crystal	space group	system	theory	result
orthorhombic AsSc₅Se₄	#71	-	r2SCAN	resistivity at 300 K of a square wire 8 nm wide in r2SCAN, with any correction for spin-orbit coupling 45.5 μΩ cm; Drude lifetime of the electrons at 300 K in r2SCAN, with any correction for spin-orbit coupling 5.0 fs; phonon-limited resistivity at 77 K by Ziman's formula in r2SCAN, with any correction for spin-orbit coupling 6.19 μΩ cm; plasma energy in r2SCAN, with any correction for spin-orbit coupling 5.20 eV; rise of the phonon-limited resistivity with temperature at 300 K in r2SCAN, with any correction for spin-orbit coupling 0.356 % per K; ratio of the highest to the lowest resistivity by direction 1.06
rhombohedral C₂NbSc	#166	-	r2SCAN	resistivity at 300 K of a square wire 8 nm wide in r2SCAN, with any correction for spin-orbit coupling 59.2 μΩ cm; Drude lifetime of the electrons at 300 K in r2SCAN, with any correction for spin-orbit coupling 16.3 fs; phonon-limited resistivity at 77 K by Ziman's formula 2.28 μΩ cm; plasma energy in r2SCAN, with any correction for spin-orbit coupling 3.44 eV; rise of the phonon-limited resistivity with temperature at 300 K in r2SCAN, with any correction for spin-orbit coupling 0.460 % per K; ratio of the highest to the lowest resistivity by direction in r2SCAN, with any correction for spin-orbit coupling 1.01
monoclinic C₄Nb₄Ti	#12	spin-orbit: if heavy	r2SCAN	resistivity at 300 K of a square wire 8 nm wide in r2SCAN, with any correction for spin-orbit coupling 38.9 μΩ cm
Li2ZnSi	P63/mmc	-	r2SCAN	resistivity at 300 K of a square wire 8 nm wide in r2SCAN, with any correction for spin-orbit coupling 42.0 μΩ cm; Drude lifetime of the electrons at 300 K in r2SCAN, with any correction for spin-orbit coupling 28.0 fs; phonon-limited resistivity at 77 K by Ziman's formula in r2SCAN, with any correction for spin-orbit coupling 2.03 μΩ cm; plasma energy in r2SCAN, with any correction for spin-orbit coupling 2.96 eV; rise of the phonon-limited resistivity with temperature at 300 K in r2SCAN, with any correction for spin-orbit coupling 0.406 % per K; ratio of the highest to the lowest resistivity by direction 4.71
Sc10Ge3As3	P-62m	-	r2SCAN	resistivity at 300 K of a square wire 8 nm wide in r2SCAN, with any correction for spin-orbit coupling 112.2 μΩ cm; Drude lifetime of the electrons at 300 K in r2SCAN, with any correction for spin-orbit coupling 14.7 fs; phonon-limited resistivity at 77 K by Ziman's formula in r2SCAN, with any correction for spin-orbit coupling 10.98 μΩ cm; plasma energy in r2SCAN 2.02 eV; rise of the phonon-limited resistivity with temperature at 300 K in r2SCAN, with any correction for spin-orbit coupling 0.372 % per K; ratio of the highest to the lowest resistivity by direction in r2SCAN, with any correction for spin-orbit coupling 1.08
titanium silicon carbide MAX phase	-	-	r2SCAN	resistivity at 300 K of a square wire 8 nm wide in r2SCAN, with any correction for spin-orbit coupling 32.6 μΩ cm; Drude lifetime of the electrons at 300 K in r2SCAN, with any correction for spin-orbit coupling 14.2 fs; phonon-limited resistivity at 77 K by Ziman's formula in r2SCAN, with any correction for spin-orbit coupling 1.69 μΩ cm; plasma energy in r2SCAN, with any correction for spin-orbit coupling 4.28 eV; rise of the phonon-limited resistivity with temperature at 300 K in r2SCAN, with any correction for spin-orbit coupling 0.440 % per K; ratio of the highest to the lowest resistivity by direction in r2SCAN, with any correction for spin-orbit coupling 1.34
orthorhombic CaIn₂Ni	#63	-	r2SCAN	resistivity at 300 K of a square wire 8 nm wide in r2SCAN, with any correction for spin-orbit coupling 21.6 μΩ cm; Drude lifetime of the electrons at 300 K 15.2 fs; phonon-limited resistivity at 77 K by Ziman's formula in r2SCAN, with any correction for spin-orbit coupling 2.75 μΩ cm; plasma energy in r2SCAN 4.65 eV; rise of the phonon-limited resistivity with temperature at 300 K in r2SCAN, with any correction for spin-orbit coupling 0.351 % per K; ratio of the highest to the lowest resistivity by direction in r2SCAN, with any correction for spin-orbit coupling 2.41
orthorhombic Ge₄La₃Ni₄	#71	-	r2SCAN	resistivity at 300 K of a square wire 8 nm wide in r2SCAN, with any correction for spin-orbit coupling 83.1 μΩ cm; Drude lifetime of the electrons at 300 K in r2SCAN, with any correction for spin-orbit coupling 6.2 fs; phonon-limited resistivity at 77 K by Ziman's formula in r2SCAN, with any correction for spin-orbit coupling 15.53 μΩ cm; plasma energy in r2SCAN, with any correction for spin-orbit coupling 3.18 eV; rise of the phonon-limited resistivity with temperature at 300 K in r2SCAN, with any correction for spin-orbit coupling 0.348 % per K; ratio of the highest to the lowest resistivity by direction 1.42
tetragonal GaLi₄Zn₃	#115	-	r2SCAN	resistivity at 300 K of a square wire 8 nm wide in r2SCAN, with any correction for spin-orbit coupling 18.9 μΩ cm; Drude lifetime of the electrons at 300 K in r2SCAN, with any correction for spin-orbit coupling 11.6 fs; phonon-limited resistivity at 77 K by Ziman's formula in r2SCAN, with any correction for spin-orbit coupling 1.26 μΩ cm; plasma energy in r2SCAN, with any correction for spin-orbit coupling 6.97 eV; rise of the phonon-limited resistivity with temperature at 300 K in r2SCAN, with any correction for spin-orbit coupling 0.380 % per K; ratio of the highest to the lowest resistivity by direction in r2SCAN, with any correction for spin-orbit coupling 1.29
ScTcGe	P-62m	spin-orbit: if heavy	r2SCAN	resistivity at 300 K of a square wire 8 nm wide in r2SCAN, with any correction for spin-orbit coupling 163.0 μΩ cm
tetragonal Sc₅Se₄Si	#87	-	r2SCAN	resistivity at 300 K of a square wire 8 nm wide in r2SCAN, with any correction for spin-orbit coupling 30.6 μΩ cm; Drude lifetime of the electrons at 300 K in r2SCAN, with any correction for spin-orbit coupling 10.6 fs; phonon-limited resistivity at 77 K by Ziman's formula in r2SCAN, with any correction for spin-orbit coupling 3.62 μΩ cm; plasma energy in r2SCAN, with any correction for spin-orbit coupling 4.08 eV; rise of the phonon-limited resistivity with temperature at 300 K in r2SCAN, with any correction for spin-orbit coupling 0.374 % per K; ratio of the highest to the lowest resistivity by direction in r2SCAN, with any correction for spin-orbit coupling 1.60
orthorhombic GaRhY	#62	-	r2SCAN	resistivity at 300 K of a square wire 8 nm wide in r2SCAN, with any correction for spin-orbit coupling 35.7 μΩ cm; Drude lifetime of the electrons at 300 K 7.46 fs; phonon-limited resistivity at 77 K by Ziman's formula in r2SCAN, with any correction for spin-orbit coupling 9.18 μΩ cm; plasma energy in r2SCAN 3.70 eV; rise of the phonon-limited resistivity with temperature at 300 K in r2SCAN, with any correction for spin-orbit coupling 0.349 % per K; ratio of the highest to the lowest resistivity by direction in r2SCAN, with any correction for spin-orbit coupling 6.09